crystal	system	method	remark	result
regular O atom near the interface of amorphous Al2O3 on β-Ga2O3(-201)	3.4 Å into the amorphous Al2O3 from interface 2, total charge +1, reaction: O-H → H on another O, sought towards the channel's middle	r²SCAN	one path at one site in one model; the products have a lower arrangement; not checked against measurements	activation energy of the reverse reaction 0.31 eV; reaction energy ΔEr (EFS − EIS) 0.23 eV
gas-phase reaction MgH2 → MgH + H	-	CCSD(T)//PBE0-D3(BJ)	not checked against measurements	bond dissociation energy at 298 K (as an enthalpy) 296.5 kJ mol⁻¹